Calculated properties

Calculations on a (001)-oriented surface of Zn₆Zr₅Y (space group Immm, #71) (slab thickness = 7.1 Å) with HISS yield a density of states within about 0.2 eV of the Fermi level of 0.659 states/eV per atom.
Calculations on PtSn₃S₈ (space group P3̄m1, #164) with rVV10 yield a bulk modulus of 41 GPa.
With r2SCAN meta-GGA, we obtain for Co substituting for Nb in fergusonite YNbO4 (space group C2/c) (1 in 4) a substitution energy of 9.06 eV.
With r2SCAN meta-GGA, we obtain for a (100)-oriented surface of AuWTa (space group P4/nmm, #129) (slab thickness = 4.9 Å) a calculated band gap of 0.00 eV.
With r2SCAN+D3(BJ), we obtain for P substituting for Te (site 3 of 7) in Bi3Sb3Se2Te7 (space group P3m1) (1 in 21) a calculated widest gap near the Fermi level of 0.430 eV and a calculated gap between filled and empty levels of 0.000 eV.
Calculations on a (110)-oriented film of W₅As₄ (around 14 Å in thickness) with DFT (PBEsol) yield a work function of 4.20 eV.
Calculations on ZnHg₂MgSe₄ (space group I4̄2m, #121) with DFT (PBEsol) yield a density of 6.319 g/cm³, a mean distance to the nearest neighbour of 2.517 Å, a lattice constant a of 5.985 Å, a lattice constant c of 11.84 Å, a mean distance from Hg to its 4 nearest neighbours of 2.653 Å and a mean distance from Mg to its 4 nearest neighbours of 2.583 Å.
Calculations on Sc4SnGeO4 (space group Cmmm) with r2SCAN meta-GGA yield a density of 4.361 g/cm³, a mean distance to the nearest neighbour of 2.320 Å, a lattice constant a of 5.038 Å, a lattice constant b of 13.06 Å, a lattice constant c of 5.038 Å and a mean distance from Sn to its 20 nearest neighbours of 3.546 Å.
With DFT (PBEsol), we obtain for the (11-20) surface of MgYCuP2 (space group P3m1) (4.0 Å film) an ionization potential of 4.12 eV.
With optB88-vdW, we obtain for a (101) film of Mg2HfZn3 (about 12 Å thick ({310} on the underlying cubic axes)) a work function of 3.34 eV.
Calculations on RuOsNa₂F₁₂ (space group C2, #5) with DFT (PBEsol) yield a volume of 14.8 Å³ per atom.
Calculations on substitutional Re on the W site (ReW) in δ-WN (space group P6̄m2, #187) (substituted fraction x = 1/18) with r2SCAN meta-GGA yield a density of states within about 0.4 eV of the Fermi level of 0.412 states/eV per atom.